First-principles data

* SrGa3 [R-3m]: r²SCAN 300 K lattice-scattering resistivity in the basal plane 28.90 μΩ-cm, phonon-limited resistivity along the c axis at 300 K 41.01 μΩ-cm, EPC constant λ 0.672, electronic mean free path at T = 300 K 6.228 nm
* Cr$_4$N [Cmmm, no. 65], at 2.5 GPa: r²SCAN (remark: without LO-TO splitting) highest Γ-point phonon frequency 632 cm^-1